GaP, Li migration by the interstitial mechanism, zinc-blende, charge +1 by RPA+ on HSE06's orbitals -> Em (3D) 0.66 eV